r2SCAN predicts that a Zn atom (with a share of the trapped electrons; neighbours O at 1.90, 1.98 and 2.20 Å; nearest metal Ga at 2.51 Å; 1.75 Å from the defect) at an O vacancy (charge 0; the missing O was bonded to 1 Ga and 3 Zn; nearest metals Ga at 1.6 Å, Zn at 1.7 Å, Zn at 2.5 Å, Zn at 2.6 Å and Zn at 3.7 Å) in low-density amorphous InGaZnO4 (5.24 g/cm³) (remark: not checked against measurements; a learned potential made the glass; with the core hole its sign may differ) has a Zn 1s BE shift (initial state only) vs. mean Zn BE of the defect-free film of 0.40 eV and an initial-state Zn 1s core-level binding energy shift relative to the same atom in the defect-free structure of 0.48 eV.
ωB97M-V//r2SCAN+rVV10 predicts that the reaction O-HfBr3* + H2O + H2O → O-HfBr2(OH)* + HBr + H2O (co-reactant's ligand exchange; following O-H* + HfBr4 → O-HfBr3* + HBr; the grafted Hf is bonded to one O and one OH of the surface) on hydroxylated α-cristobalite SiO2(101) with 4.9 single silanols per nm² (1.63 nm² supercell) (remark: not checked against measurements) has a joint adsorption energy of the two molecules in the pre-reaction state, bound if negative of -1.79 eV and a net reaction energy including product desorption, from separated reactants to separated products of 0.22 eV.
ωB97M-V with measured sublimation enthalpies and rev-vdW-DF2's formation energy of the solid predicts that the reaction Ta(CH3O)5(g) + 4 [Al(N(CH3)2)3]2(g) → Al3Ta(s) + 5 Al(N(CH3)2)2(CH3O)(g) + 14 CH3NCH2(g) + 7 H2(g) (remark: this method missed its lab check) has a ΔH_298K for the reaction of 26.58 eV.
PBE0-D3(BJ)//ωB97X-D3(BJ) predicts that the gas-phase dissociation SiH3(CH2SiMe3) → SiH2(CH2SiMe3) + H (remark: not checked against measurements) has a dissociation energy at 0 K of 3.68 eV.
r2SCAN+rVV10 gives a Cl atom (bonded to Hf, and to 2 Ru of the surface) of intact adsorbed HfCl4 on O(2×2)/Ru(0001) surface with hcp-site O at 1/4 ML coverage (at a coverage of 0.99/nm²) a Cl–Hf bond length of 2.47 Å, a Cl(adsorbate)-Ru(surface) bond distance of 2.76 Å and a height above the topmost non-hydrogen atom of the adsorbate-free surface of 1.3 Å.
optB86b-vdW gives a 3-layer stack of MoSe2 in AbA BcB AbA stacking (sites lettered from the bottom, anions in capitals) (remark: not checked against measurements) a ΔV (electrostatic potential averaged over atomic sites, layer 2 − layer 1, counted from the bottom) of -39.2 mV and a ΔV (electrostatic potential averaged over atomic sites, layer 3 − layer 2, counted from the bottom) of 39.2 mV.
optB88-vdW//rev-vdW-DF2 predicts that the elementary step Sc(CH3)I2* + H* → ScI2* + CH4* on Al/Sc-terminated Al3Sc(111) (remark: the same calculation in rev-vdW-DF2 missed its lab check; the saddle is only one stage's, and another may be higher; DFT didn't follow the whole path) has an activation barrier with respect to the separately adsorbed reactants of 0.88 eV.
PBEsol on HSE06 geometries gives Al on Si's site next to a vacancy of N in Si2N2O in Cmc21 (charge +1, spin 1/2, about C1 symmetry, nucleus: Si with 1 O at 1.62 Å and 3 N at 1.71 to 1.75 Å, 2.89 Å from the atom with the most spin) (remark: this charge is never the stable one; not fully relaxed; the isotropic part lacks core polarization) a Fermi-contact hyperfine coupling a for silicon-29 of -13.3 MHz and an anisotropic part b of the silicon-29 hyperfine interaction (where A∥ = a + 2b) of -1.28 MHz.
PBE0-D3(BJ)//ωB97X-D3(BJ) predicts that gaseous GaH3(OMe2) (name: (dimethyl ether)trihydridogallium) (remark: not checked against measurements; the ion is at best metastable; a dipole-bound anion wouldn't show in this basis) has an EA (adiabatic, anion made up of loosely associated fragments) of -0.04 eV.
CCSD(T)//ωB97X-D3(BJ) gives IrClBr2⁻ formation by electron attachment to gas-phase IrClBr3 with loss of a neutral bromine atom (remark: not checked against measurements; a ground state's spin is unsure) a 0 K thermochemical threshold energy of -1.72 eV.
DLPNO-CCSD(T)/CBS//B3LYP-D4 plus ωB97M-V/SMD solvation predicts that the Si-C bond-breaking step in wet etching of low-k OSG (modeled by the Si(OSiH3)(OH)2-CH3 cluster) by aqueous F⁻ (3 additional explicit water molecules, 1 M etchant, associative mechanism) (remark: this method missed its lab check) has a Gibbs free energy of the reactant complex relative to the separated reactants at 25 °C of 25.0 kJ mol⁻¹, a ΔG of TS1 for Si-F bond formation at 25 °C with respect to the separate reactants of 63.6 kJ mol⁻¹, a Gibbs free energy of the intermediate (adduct) relative to the separated reactants at 25 °C of 44.2 kJ mol⁻¹, a free energy of the second transition state (Si–C bond breaking and hydrogen transfer) relative to the isolated reactants at 25 °C of 166.1 kJ mol⁻¹ and a relative free energy of the product complex (PC) at 25 °C, with the sum of the isolated reactants set to zero of -66.0 kJ mol⁻¹.
ωB97X-D3(BJ) predicts that gaseous singlet NiH(SiH3)Cl2 (remark: spin-contaminated; a species has a lower, rearranged form; a species is a high-lying singlet, not what would really form) has a μ_tot of 1.72 D.
B3LYP-D4/C-PCM with no outer waters gives aqueous [Hg(NH3)2(H2O)3]²⁺ (trigonal bipyramidal, singlet) a maximum harmonic vibrational wavenumber of 3840 cm^-1.
r2SCAN on r2SCAN+rVV10 geometries gives reacted TiCl4 (split into Cl2Ti (on Mo and O) and 2 × Cl (on Mo)) on Mo(110)-(2×1)-O (θ = 1/2, 3-fold hollow sites) (at a coverage of 0.89/nm²) (remark: other products may be lower) a Φ_(surface+adsorbate) of 5.36 eV.
HSE06 gives B on Al's site next to a vacancy of Al in wurtzite AlN in P63mc (charge -2, spin 1/2, about C1 symmetry, nucleus: Al with 4 N at 1.87 to 1.92 Å, 4.29 Å from the atom with the most spin) (remark: the isotropic part lacks core polarization) a ²⁷Al principal hyperfine constant A_ii (smallest in magnitude) of 12.8 MHz, a principal ²⁷Al hyperfine coupling of second-largest magnitude of 12.8 MHz and a principal ²⁷Al hyperfine coupling of largest magnitude of 20.4 MHz.
HSE06 predicts that Tc on the Hf site in baddeleyite-type HfO2 (spin-polarized, total moment 3 μB at charge state 0 and 2 μB at charge state -1) (remark: the host also self-traps holes; such energies were too low in their lab check) has a vertical emission energy for recombination of a valence band hole with the defect in charge state -1 of 3.05 eV and a vertical valence-band-to-defect transition energy, initial charge 0 of 4.75 eV.